Calculated properties

compound, space group, system, functional, remark, min. H–1NN distance [Å], longest H bond length in the first coordination shell [Å]
KCuH₂, #12, -, DFT (PBEsol), -, 1.696, 1.698
LiHSe, #9, -, hybrid DFT (HSE06), -, 1.467, 1.467
CsHF, #12, under 3 GPa, DFT (r2SCAN), doubtful: two programs disagree under PBEsol, 0.757, 0.757